Calculated properties

We ran DFT (PBE) on ScAlGa2S6 in R3 and found that its calculated density is 3.494 g cm⁻³, its average distance d_avg from Sc to the 6 nearest atoms is 2.571 Å and its average distance d_avg from Al to the 6 nearest atoms is 2.426 Å. When the (0001) face of geikielite (magnesium titanate) in R3̄ (slab thickness = 13.9 Å) is calculated with DFT (PBEsol), the γ_surf is 1.1 J/m2. We ran PET-OMat-S (machine-learned potential) on Cs6ZnSe4 in P63mc and found that its stiffness matrix element C44 is 8.47 GPa, its maximum zone-centre phonon frequency ω_max of the modelled cell is 139.0 1/cm, its Poisson's ratio (Voigt–Reuss–Hill average) is 0.281, its polycrystalline longitudinal sound velocity is 2.426 km s⁻¹, its speed of sound (shear waves, polycrystal) is 1.339 km s⁻¹ and its Debye temperature from elastic constants is 127.3 K. When Nb substituting for Hf (site 2 of 2) in Hf4TiC5 in C2/m (1 in 12) is calculated with vdW-DF-cx, the electronic density of states near the Fermi level (within about 0.4 eV) is 0.171 states/eV per atom. When Th₂Sn₃Bi₃ in R3̄m is calculated with r2SCAN meta-GGA, the length of lattice vector a is 6.862 Å and the c lattice constant is 16.82 Å. We ran DFT (PBE) on a sheet of In4TeSe2S in Cm (1 layer) and found that its theoretical bandgap is 1.4 eV. We ran rSCAN on a Nb-on-Ta substitution (site 1 of 2) in HfTa₂ZrSi₄ in Pmm2 (25% niobium, +2% biaxial epitaxial strain on (001), i.e. {10-10} referred to the hexagonal parent cell) and found that its electronic density of states near the Fermi level (within about 0.4 eV) is 0.419 states/eV per atom. We ran r2SCAN meta-GGA on a neutral vacant Ge site (next to 2 Ge and 2 Pb) in PbGe₃ in P4̄m2 (32-atom supercell, Ge-rich conditions) (remark: doubtful: it includes the strain energy of another functional's geometry) and found that its defect formation energy is 1.4 eV.